Relaxed structures from a DFT study of interstitial C near the interface of amorphous HfO2 on amorphous InGaZn4O7

They can include metastable forms and reference structures, such as a clean host or a free molecule. Learned potentials proposed many of the starting structures, and made any amorphous part.

A periodic cell (CGa11Hf40In11O157Zn44, charge +2), relaxed in r2SCAN:
264
Lattice="11 0 0 0 11 0 0 0 26.5684" pbc="T T T"
O 4.367 8.664 0.12
O 0.023 7.012 0.536
O 2.965 6.499 0.624
Zn 10.73 10.964 0.748
In 1.422 2.497 0.876
O 6.736 8.909 0.976
O 9.691 9.227 0.984
O 1.816 10.079 0.99
Zn 7.347 7.026 1.099
O 6.125 5.509 1.268
Zn 2.743 8.418 1.371
Zn 6.004 1.74 1.453
O 1.331 4.468 1.473
O 5.216 10.964 1.49
In 8.063 10.187 1.923
Zn 3.28 0.05 1.994
Zn 4.389 6.017 1.954
O 10.836 1.594 2.062
Zn 10.173 7.707 2.21
O 7.808 1.227 2.345
O 5.316 3.203 2.425
O 2.611 1.81 2.463
Zn 5.434 9.092 2.595
O 8.789 4.022 2.715
Zn 6.832 4.34 2.692
O 8.399 7.12 2.731
Ga 9.243 2.277 2.828
O 4.072 7.8 2.817
Zn 1.438 5.155 3.232
O 3.439 5.389 3.59
Zn 0.965 1.813 3.717
In 3.712 3.192 3.694
O 0.077 6.491 3.653
O 6.937 9.822 3.718
O 3.93 10.532 3.884
O 10.139 9.162 3.981
In 8.943 5.668 4.144
Zn 5.697 0.227 4.388
O 1.693 3.506 4.422
O 2.109 8.36 4.547
O 9.916 1.833 4.562
O 6.971 4.873 4.597
Ga 3.524 7.016 4.61
Ga 0.33 7.948 4.782
Zn 8.186 8.809 4.821
Zn 10.157 10.922 4.802
O 4.998 2.059 4.996
O 1.258 0.296 5.09
Ga 2.715 10.022 5.125
Zn 6.341 3.35 5.519
O 4.997 7.406 5.647
O 8.202 7.139 5.72
Zn 1.012 4.682 5.901
O 10.003 4.946 5.852
Zn 9.539 3.051 6.131
Zn 6.435 6.138 6.089
O 8.839 10.33 6.147
O 2.361 6.097 6.218
O 5.963 10.85 6.372
Ga 1.165 1.369 6.637
O 0.044 7.901 6.587
O 7.735 2.406 6.73
Zn 5.309 8.974 6.745
Zn 4.649 1.325 6.764
O 3.272 9.509 6.846
O 0.45 3.017 6.924
O 5.318 4.514 6.886
Ga 7.643 0.495 6.952
O 2.83 1.141 7.389
In 9.426 6.544 7.358
Zn 10.239 9.552 7.44
Zn 3.664 5.294 7.478
Zn 1.943 7.658 7.549
O 0.019 0.355 7.674
O 7.612 5.494 8.008
O 6.321 8.335 8.328
In 6.548 3.66 8.445
Ga 2.647 10.467 8.448
O 5.208 2.021 8.499
Zn 0.628 3.89 8.727
O 10.683 5.577 8.744
O 7.666 0.272 8.758
O 3.437 6.916 8.828
O 9.378 8.375 8.774
O 1.375 9.137 8.771
O 2.591 4.156 8.875
Zn 3.291 2.363 9.212
Ga 0.209 0.936 9.43
Zn 4.62 8.352 9.435
Zn 5.722 0.544 9.627
In 6.733 6.458 9.624
O 4.17 10.246 9.578
O 2.016 0.779 9.812
O 10.664 2.61 9.823
In 7.693 9.347 9.806
O 5.319 4.905 10.028
In 10.938 8.95 10.342
Zn 8.244 1.363 10.444
O 7.351 3.13 10.427
In 3.263 5.522 10.44
O 10.081 10.883 10.376
Ga 10.277 5.922 10.482
O 6.041 8.009 10.846
O 8.426 6.129 10.901
O 4.058 2.095 11.035
O 0.552 7.113 11.073
O 6.884 10.99 11.101
Zn 5.558 3.36 11.365
O 8.928 8.876 11.516
In 3.316 10.991 11.521
Zn 8.409 4.275 11.659
O 10.412 4.562 11.743
Zn 10.77 2.637 11.778
O 1.573 9.8 11.916
O 2.28 4.597 12.076
O 3.707 6.893 12.096
Zn 2.067 7.965 12.185
Zn 9.4 10.641 12.247
O 9.081 1.612 12.302
Zn 2.747 2.676 12.41
Zn 8.295 7.393 12.565
Ga 5.165 7.956 12.561
O 4.694 9.741 12.584
Zn 6.366 10.783 12.949
O 1.017 1.835 12.988
Zn 0.569 5.462 13.077
O 5.144 4.013 13.162
O 6.529 7.034 13.428
O 3.716 0.952 13.459
O 8.185 4.12 13.592
Zn 3.501 5.147 13.578
Zn 1.04 10.882 13.694
O 6.551 1.615 13.793
O 1.382 7.14 13.791
Ga 8.278 2.285 13.876
O 9.545 6.688 13.903
O 10.207 9.997 13.882
Zn 6.475 5.086 13.998
Zn 10.746 8.148 14.332
O 7.157 9.598 14.295
O 2.961 3.225 14.421
Zn 4.07 10.275 14.602
Hf 4.816 2.239 14.673
O 10.943 4.298 14.658
O 4.509 8.239 14.751
O 2.171 9.746 14.892
Hf 1.139 2.71 14.986
O 9.323 1.546 15.201
Hf 9.289 5.28 15.357
O 3.135 5.783 15.397
Hf 2.573 7.734 15.429
Hf 8.739 10.351 15.367
Hf 6.495 7.857 15.53
O 0.991 0.887 15.638
O 7.272 5.911 15.624
O 4.766 0.703 16.037
O 5.151 3.789 16.011
O 8.462 8.371 16.13
O 0.64 7.969 16.183
O 8.228 3.78 16.274
O 7.531 0.488 16.548
O 10.247 10.031 16.622
O 1.837 3.331 16.827
Hf 1.312 10.299 16.875
Hf 3.416 4.634 17.047
O 5.38 6.576 17.029
O 5.869 9.111 17.025
Hf 8.747 2.066 17.246
O 9.822 6.051 17.164
O 2.893 8.793 17.208
Hf 6.611 4.736 17.378
Hf 10.07 8.079 17.451
Hf 5.853 0.068 17.66
O 1.978 0.69 18.12
O 10.258 3.51 18.138
Hf 4.453 7.935 18.199
O 10.191 1.041 18.316
O 2.973 6.204 18.261
O 7.299 2.908 18.384
Hf 0.949 2.306 18.519
O 4.886 4.246 18.465
O 0.29 9.443 18.69
O 7.681 5.84 18.773
O 8.746 8.719 18.931
O 7.547 0.321 19.011
O 4.74 9.887 18.995
O 5.128 1.492 19.23
Hf 9.555 5.117 19.181
O 2.327 3.772 19.257
O 0.359 6.895 19.391
Hf 9.409 10.628 19.598
O 5.674 7.448 19.82
Hf 1.916 5.683 20.041
Hf 4.196 3.221 20.056
Hf 7.229 1.991 20.315
Hf 7.69 7.697 20.277
Hf 1.066 8.749 20.369
O 8.624 3.715 20.524
O 2.845 7.623 20.499
O 0.695 1.986 20.56
O 2.432 10.267 20.638
Hf 4.393 10.982 20.58
O 10.988 4.659 20.728
O 9.03 1.175 20.863
O 9.082 6.459 20.86
O 5.922 3.458 21.063
O 3.65 5.056 21.097
O 10.908 10.364 21.134
O 3.355 1.65 21.215
O 6.216 0.5 21.44
O 8.391 9.54 21.352
Hf 10.095 2.754 21.545
Hf 4.699 7.479 21.613
Hf 1.619 0.656 21.874
O 4.758 9.476 21.952
O 10.954 8.014 22.111
O 6.749 7.94 22.161
O 1.497 6.011 22.259
Hf 10.339 5.914 22.351
O 5.585 5.884 22.646
O 7.761 2.483 22.688
Hf 6.696 10.014 22.714
Hf 6.694 4.22 22.798
O 10.911 1.302 23.035
Hf 9.904 9.923 22.956
O 2.092 3.443 23.093
Hf 3.345 4.914 23.11
O 1.574 9.783 23.145
O 10.386 3.931 23.232
O 8.323 5.609 23.25
O 3.566 7.282 23.332
Hf 1.534 7.734 23.493
O 8.306 0.021 23.586
O 4.876 3.5 23.672
O 2.418 1.038 23.833
O 8.8 8.386 23.899
Hf 7.14 7.107 24.133
O 5.777 0.487 24.228
Hf 0.847 2.619 24.374
Hf 7.39 1.681 24.497
O 10.969 6.69 24.462
O 6.08 8.857 24.54
Hf 4.086 1.922 24.818
O 2.538 5.675 24.845
O 7.448 3.789 24.874
Zn 9.273 4.441 24.872
O 10.76 9.716 24.9
O 5.61 6.119 25.238
Hf 1.866 10.454 25.194
O 2.164 8.396 25.301
Hf 3.93 7.178 25.464
O 9.145 1.752 25.682
O 0.027 4.006 25.726
Hf 9.881 8.055 25.711
O 3.755 0.086 25.772
O 2.647 2.945 25.753
O 0.814 1.072 25.948
O 8.248 6.849 25.897
O 5.708 2.356 26.102
Hf 5.577 10.115 26.138
Zn 6.087 4.391 26.204
O 7.729 0.21 26.277
C 8.96 0.719 26.407
Hf 1.179 5.592 26.394

A periodic cell (CGa11Hf40In11O157Zn44, charge +3, net moment 1 μB), relaxed in r2SCAN:
264
Lattice="11 0 0 0 11 0 0 0 26.5684" pbc="T T T"
O 4.376 8.602 0.103
O 10.967 7.059 0.529
O 2.927 6.462 0.674
In 1.294 2.486 0.936
O 6.743 8.932 0.939
O 9.679 9.313 1.005
O 1.892 10.023 1.148
Zn 7.3 7.085 1.162
O 6.168 5.512 1.305
Zn 5.912 1.767 1.433
O 1.214 4.469 1.494
Zn 2.897 8.385 1.466
O 5.158 10.959 1.495
In 7.996 10.448 1.631
Zn 0.14 10.366 1.893
Zn 4.429 5.983 1.987
Zn 3.328 0.112 2.105
O 10.815 1.428 2.121
Zn 10.087 7.675 2.186
O 7.772 1.385 2.338
O 2.558 1.848 2.491
O 5.336 3.234 2.515
Zn 5.509 9.144 2.553
O 8.872 4.074 2.726
Zn 6.891 4.326 2.72
O 8.352 7.196 2.827
O 4.216 7.788 2.846
Ga 9.251 2.307 2.864
Zn 1.445 5.203 3.235
O 3.433 5.422 3.604
O 0.082 6.561 3.626
O 7.004 9.952 3.61
In 3.708 3.22 3.733
O 10.58 9.42 3.674
Zn 0.957 1.875 3.803
O 3.968 10.583 3.942
In 8.976 5.697 4.177
Zn 5.749 0.284 4.369
O 1.696 3.569 4.439
O 2.225 8.384 4.535
O 9.947 1.886 4.589
O 7.027 4.879 4.629
Ga 3.607 7.036 4.627
Ga 0.427 8.049 4.683
Zn 7.962 8.784 4.741
Zn 10.162 10.954 4.818
O 5 2.078 5.022
O 1.296 0.333 5.127
Ga 2.757 10.06 5.167
Zn 6.355 3.356 5.516
O 8.232 7.205 5.701
O 5.074 7.417 5.667
Zn 1.042 4.736 5.935
O 10.037 4.995 5.875
Zn 6.483 6.127 6.143
O 8.843 10.3 6.064
Zn 9.562 3.099 6.17
O 2.397 6.138 6.24
O 6.002 10.856 6.353
O 0.056 7.992 6.471
Ga 1.184 1.4 6.671
O 7.766 2.413 6.724
Zn 4.677 1.321 6.776
Zn 5.341 8.995 6.762
Ga 7.686 0.496 6.922
O 0.48 3.057 6.935
O 5.323 4.509 6.889
O 3.309 9.513 6.872
In 9.462 6.612 7.341
O 2.852 1.148 7.406
Zn 10.274 9.586 7.405
Zn 3.687 5.313 7.5
Zn 1.985 7.699 7.519
O 10.982 0.41 7.663
O 7.615 5.535 7.963
O 6.348 8.354 8.337
In 6.565 3.671 8.437
O 5.228 2.026 8.505
Ga 2.667 10.482 8.462
O 7.703 0.273 8.729
Zn 0.641 3.919 8.743
O 10.693 5.607 8.726
O 9.414 8.401 8.736
O 1.366 9.165 8.725
O 3.46 6.939 8.839
O 2.605 4.173 8.883
Zn 3.307 2.378 9.211
Ga 0.208 0.959 9.428
Zn 4.641 8.369 9.447
Zn 5.745 0.549 9.619
In 6.74 6.471 9.609
O 4.182 10.26 9.588
O 2.013 0.789 9.811
O 10.676 2.633 9.831
In 7.724 9.358 9.785
O 5.334 4.915 10.02
In 10.957 8.968 10.322
Zn 8.268 1.376 10.41
O 7.364 3.14 10.409
In 3.276 5.537 10.443
O 10.085 10.894 10.363
Ga 10.291 5.943 10.467
O 6.058 8.017 10.849
O 8.436 6.14 10.874
O 4.058 2.109 11.035
O 0.577 7.13 11.039
O 6.912 10.996 11.081
Zn 5.566 3.367 11.353
In 3.315 0.012 11.518
O 8.947 8.878 11.494
Zn 8.424 4.288 11.633
O 10.423 4.583 11.732
Zn 10.784 2.655 11.788
O 1.574 9.814 11.903
O 2.288 4.606 12.08
O 3.712 6.902 12.098
Zn 2.075 7.978 12.157
Zn 9.402 10.651 12.227
O 9.09 1.626 12.273
Zn 2.752 2.689 12.419
Zn 8.281 7.402 12.535
Ga 5.167 7.972 12.55
O 4.691 9.757 12.574
Zn 6.367 10.787 12.921
O 1.018 1.853 13.02
Zn 0.589 5.463 13.064
O 5.146 4.018 13.153
O 6.523 7.041 13.418
O 3.705 0.972 13.456
O 8.187 4.128 13.569
Zn 3.513 5.163 13.575
Zn 1.029 10.91 13.687
O 6.543 1.617 13.764
Ga 8.265 2.291 13.829
O 1.37 7.158 13.758
O 9.528 6.7 13.876
O 10.201 10.019 13.869
Zn 6.477 5.095 13.977
Zn 10.728 8.163 14.28
O 7.13 9.6 14.281
O 2.977 3.246 14.435
Zn 4.068 10.292 14.593
Hf 4.821 2.243 14.666
O 10.956 4.312 14.655
O 4.495 8.256 14.738
O 2.157 9.795 14.895
Hf 1.16 2.742 15.016
O 9.286 1.54 15.163
Hf 9.282 5.287 15.319
Hf 8.712 10.358 15.346
O 3.121 5.809 15.391
Hf 2.553 7.759 15.387
Hf 6.48 7.857 15.511
O 7.257 5.916 15.613
O 0.951 0.939 15.704
O 4.763 0.701 16.022
O 5.164 3.796 16.008
O 0.613 7.993 16.129
O 8.437 8.372 16.103
O 8.222 3.795 16.251
O 7.523 0.477 16.556
O 10.205 10.046 16.622
O 1.882 3.349 16.864
Hf 1.277 10.297 16.869
Hf 3.444 4.668 17.035
O 5.343 6.536 17.02
O 5.85 9.084 17.032
O 9.806 6.041 17.129
Hf 8.756 2.076 17.18
O 2.86 8.755 17.195
Hf 6.608 4.719 17.356
Hf 10.046 8.061 17.399
Hf 5.828 0.044 17.656
O 10.272 3.513 18.08
O 1.942 0.645 18.177
Hf 4.426 7.911 18.182
O 10.147 1.044 18.316
O 7.255 2.831 18.311
O 2.969 6.176 18.311
Hf 0.935 2.292 18.523
O 4.889 4.228 18.482
O 0.288 9.383 18.632
O 7.684 5.836 18.765
O 8.751 8.648 18.924
O 7.475 0.214 19.019
O 4.663 9.871 18.98
O 5.103 1.471 19.233
Hf 9.579 5.098 19.16
O 2.304 3.728 19.341
O 0.326 6.804 19.359
Hf 9.368 10.593 19.534
O 5.634 7.412 19.818
Hf 4.199 3.201 20.065
Hf 1.89 5.631 20.071
Hf 7.192 1.944 20.24
Hf 7.665 7.609 20.229
Hf 1.042 8.685 20.317
O 8.6 3.632 20.396
O 0.604 1.984 20.554
O 2.787 7.56 20.572
Hf 4.344 10.938 20.587
O 8.959 1.092 20.849
O 10.929 4.635 20.754
O 2.404 10.172 20.805
O 9.008 6.374 20.912
O 10.89 10.329 21.039
O 5.917 3.359 21.143
O 3.68 5.068 21.129
O 3.296 1.62 21.172
O 8.394 9.489 21.333
O 6.161 0.481 21.427
Hf 9.956 2.715 21.569
Hf 4.705 7.374 21.623
Hf 1.544 0.687 21.823
O 4.741 9.396 21.928
O 10.987 7.916 21.999
O 6.764 7.896 22.151
O 1.475 5.9 22.31
Hf 10.295 5.872 22.371
O 5.664 5.831 22.69
Hf 6.656 9.983 22.655
O 7.967 2.533 22.774
Hf 9.878 9.907 22.816
Hf 6.651 4.06 22.92
O 10.865 1.262 22.987
O 2.103 3.347 23.089
Hf 3.301 4.872 23.125
O 10.413 3.91 23.238
O 1.127 9.707 23.338
O 8.325 5.514 23.401
O 3.562 7.213 23.368
Hf 1.514 7.657 23.459
O 8.265 10.926 23.524
O 4.803 3.492 23.707
O 2.346 0.903 23.81
O 8.96 8.346 23.864
Hf 7.128 7.082 24.112
O 5.751 0.587 24.226
Hf 0.778 2.624 24.329
O 10.991 6.75 24.497
O 6.144 8.883 24.492
Hf 7.583 1.453 24.677
Hf 4.056 1.903 24.831
Zn 9.212 4.309 24.869
O 2.513 5.588 24.899
O 7.422 3.565 25.053
O 10.423 10.234 25.172
Hf 1.885 10.4 25.21
O 5.636 6.119 25.263
O 2.123 8.385 25.287
O 9.55 1.428 25.371
Hf 3.906 7.11 25.511
O 3.706 0.026 25.747
O 2.409 2.753 25.747
O 10.965 3.992 25.745
Hf 9.815 8.125 25.745
C 10.313 0.463 25.826
O 8.231 6.991 25.944
O 0.623 0.954 25.957
Hf 5.586 10.139 26.079
O 7.291 0.297 26.338
O 5.281 2.525 26.273
Zn 6.023 4.364 26.267
Hf 1.111 5.597 26.411

A periodic cell (CGa11Hf40In11O157Zn44, charge +3, net moment 1 μB), relaxed in r2SCAN:
264
Lattice="11 0 0 0 11 0 0 0 26.5684" pbc="T T T"
O 4.574 8.592 0.076
O 0.105 6.918 0.358
O 3.146 6.405 0.5
In 1.491 2.601 0.811
Zn 7.351 7.123 1.028
O 6.92 9.025 1.005
O 2.026 10.054 1.035
Zn 0.104 10.871 0.974
O 6.207 5.558 1.244
Zn 2.933 8.366 1.242
O 1.403 4.548 1.429
Zn 5.856 1.85 1.457
O 5.237 10.987 1.552
Zn 4.439 5.939 1.937
Zn 10.193 6.878 1.943
In 7.954 10.584 1.903
Zn 3.344 0.095 2.043
O 10.774 1.592 2.025
O 10.704 9.077 2.117
O 2.577 1.866 2.447
O 7.662 1.556 2.462
O 5.266 3.358 2.506
Zn 5.529 9.12 2.478
O 8.859 4.186 2.731
Zn 6.878 4.378 2.669
O 8.487 7.093 2.656
Ga 9.235 2.416 2.816
O 4.178 7.822 2.766
C 9.844 9.575 2.857
Zn 1.483 5.137 3.225
O 3.418 5.47 3.618
Zn 0.93 1.844 3.668
In 3.664 3.237 3.733
O 0.065 6.408 3.693
O 6.834 9.953 3.759
O 3.8 10.647 3.962
In 8.821 5.763 4.238
O 9.972 9.305 4.154
Zn 5.579 0.284 4.405
O 1.653 3.522 4.455
Ga 3.589 7.155 4.475
O 2.079 8.394 4.49
O 9.877 2.005 4.575
O 6.895 4.942 4.615
Ga 0.345 7.88 4.747
O 4.936 2.108 5.029
Zn 7.818 8.972 5.045
Zn 10.002 0.18 5.093
O 1.108 0.337 5.086
Ga 2.59 10.075 5.145
Zn 6.265 3.409 5.499
O 8.075 7.252 5.743
O 4.93 7.473 5.68
Zn 0.9 4.74 5.909
O 9.885 5.044 5.919
Zn 9.434 3.156 6.174
Zn 6.334 6.172 6.155
O 8.693 10.399 6.237
O 2.187 6.133 6.312
O 5.853 10.89 6.431
O 10.924 7.981 6.507
Ga 1.1 1.47 6.612
Zn 4.561 1.389 6.78
O 7.639 2.481 6.761
Zn 5.181 9.03 6.807
O 0.356 3.092 6.934
O 5.211 4.552 6.893
O 3.149 9.53 6.853
Ga 7.499 0.589 7.013
O 2.74 1.177 7.365
In 9.323 6.631 7.387
Zn 3.546 5.328 7.452
Zn 10.223 9.59 7.476
O 10.914 0.439 7.612
Zn 1.85 7.677 7.561
O 7.491 5.579 8.012
O 6.242 8.389 8.369
Ga 2.546 10.502 8.425
O 5.116 2.067 8.524
In 6.448 3.724 8.452
Zn 0.552 3.954 8.737
O 10.614 5.645 8.734
O 1.228 9.194 8.713
O 7.581 0.338 8.8
O 3.368 6.982 8.849
O 9.303 8.418 8.769
O 2.518 4.189 8.902
Zn 3.209 2.399 9.211
Ga 0.107 0.983 9.386
Zn 4.548 8.396 9.488
O 4.069 10.285 9.566
Zn 5.636 0.589 9.651
In 6.649 6.521 9.674
O 1.92 0.818 9.778
O 10.576 2.65 9.799
In 7.628 9.4 9.821
O 5.257 4.943 10.053
O 10.021 10.906 10.349
O 7.273 3.161 10.414
In 3.211 5.583 10.427
In 10.872 8.975 10.354
Zn 8.167 1.398 10.459
Ga 10.227 5.961 10.477
O 8.373 6.164 10.89
O 5.957 8.092 10.904
O 6.802 0.022 11.11
O 3.989 2.085 11.053
O 0.514 7.142 11.06
Zn 5.503 3.381 11.371
In 3.211 0.01 11.47
O 8.882 8.915 11.509
Zn 8.371 4.293 11.606
O 10.378 4.573 11.699
Zn 10.709 2.643 11.758
O 1.523 9.794 11.886
O 2.247 4.646 12.063
O 3.688 6.927 12.106
Zn 2.025 7.965 12.184
O 9.038 1.613 12.28
Zn 2.635 2.744 12.293
Zn 9.395 10.666 12.252
Zn 8.275 7.425 12.561
O 4.629 9.862 12.632
Ga 5.111 8.012 12.656
O 0.994 1.797 12.91
Zn 6.392 10.788 12.961
Zn 0.523 5.463 13.054
O 5.117 4.031 13.167
O 6.531 7.048 13.412
O 3.618 0.891 13.501
O 8.159 4.108 13.526
Zn 3.494 5.173 13.536
Zn 1.032 10.824 13.691
O 6.526 1.634 13.768
O 9.57 6.653 13.817
O 1.392 7.1 13.778
Ga 8.265 2.286 13.873
Zn 6.474 5.11 13.939
O 10.206 9.957 13.86
O 2.968 3.04 14.275
Zn 10.746 8.108 14.318
O 7.156 9.593 14.278
O 10.939 4.226 14.575
Hf 4.851 2.268 14.709
O 4.527 8.202 14.674
Zn 4.094 10.223 14.697
Hf 1.108 2.632 14.944
O 2.2 9.679 14.853
O 9.367 1.524 15.138
Hf 9.284 5.225 15.257
O 3.121 5.69 15.37
Hf 2.594 7.659 15.423
Hf 8.76 10.3 15.369
Hf 6.538 7.827 15.535
O 0.983 0.808 15.581
O 7.278 5.877 15.577
O 4.786 0.658 15.981
O 5.127 3.749 16.015
O 0.676 7.943 16.127
O 8.49 8.314 16.071
O 8.208 3.727 16.163
O 7.554 0.481 16.496
O 10.249 9.967 16.642
O 1.917 3.242 16.71
Hf 1.329 10.226 16.84
O 9.83 5.98 17.016
O 5.412 6.581 16.987
O 5.889 9.099 17.01
Hf 3.426 4.606 17.09
Hf 8.782 2.065 17.18
O 2.945 8.759 17.157
Hf 6.677 4.733 17.357
Hf 10.145 7.956 17.44
Hf 5.887 0.054 17.654
O 10.334 3.491 17.965
O 1.986 0.613 18.102
O 10.225 1.024 18.242
O 3.009 6.224 18.221
Hf 4.495 7.912 18.205
O 7.304 2.863 18.292
O 4.962 4.295 18.446
Hf 0.976 2.27 18.452
O 0.416 9.307 18.599
O 7.777 5.816 18.694
O 8.822 8.646 18.874
O 7.568 0.255 18.959
O 4.7 9.89 18.968
O 2.407 3.79 19.104
Hf 9.678 5.091 19.093
O 0.303 6.679 19.108
O 5.187 1.466 19.175
Hf 9.452 10.582 19.479
O 5.755 7.43 19.796
Hf 4.307 3.221 20.009
Hf 1.912 5.641 19.996
Hf 7.299 1.965 20.265
O 8.743 3.602 20.296
Hf 7.772 7.656 20.257
Hf 1.25 8.805 20.306
O 0.683 2.027 20.453
O 2.919 7.542 20.468
Hf 4.46 10.968 20.591
O 0.044 4.65 20.677
O 9.064 1.064 20.813
O 9.088 6.367 20.883
O 0.028 10.375 20.946
O 6.003 3.403 21.049
O 2.53 10.233 20.995
O 3.426 1.689 21.119
O 3.655 4.905 21.13
O 8.483 9.51 21.242
O 6.252 0.541 21.436
Hf 10.04 2.728 21.533
Hf 4.83 7.358 21.63
O 0.254 7.877 21.81
O 4.923 9.419 21.834
Hf 1.662 0.887 21.851
O 1.588 5.845 22.228
O 6.875 7.952 22.16
Hf 10.379 5.851 22.355
O 7.993 2.556 22.625
O 5.814 5.853 22.601
Hf 6.715 10.041 22.714
Hf 9.971 9.98 22.678
O 1.82 2.994 22.823
O 10.858 1.134 22.902
Hf 6.631 4.029 22.929
Hf 3.026 4.47 23.028
O 10.442 3.929 23.15
O 3.73 7.576 23.322
O 8.421 5.492 23.417
Hf 1.694 7.633 23.396
O 4.729 3.369 23.547
O 0.847 9.552 23.597
O 8.411 10.898 23.571
O 9.139 8.299 23.665
O 2.365 0.746 23.846
Hf 7.279 7.076 24.053
O 5.875 0.55 24.251
O 0.158 6.608 24.316
Hf 0.597 2.4 24.468
O 6.265 8.897 24.512
O 2.689 5.693 24.627
Hf 7.836 1.476 24.721
Hf 4.106 1.815 24.836
Zn 9.242 4.12 24.807
O 7.271 3.551 24.935
O 9.633 2.096 25.093
O 5.805 6.117 25.185
O 2.213 8.282 25.308
Hf 4.119 7.177 25.358
Hf 10.083 7.989 25.444
Hf 1.846 10.329 25.354
O 2.51 3.005 25.463
O 0.117 4.067 25.688
O 3.808 0.003 25.773
O 8.358 7.121 25.892
O 10.702 9.764 25.989
O 0.927 1.056 26.089
Hf 5.728 10.2 26.076
Zn 5.996 4.373 26.219
Hf 1.353 5.554 26.214
O 5.188 2.564 26.323
O 7.454 0.389 26.42
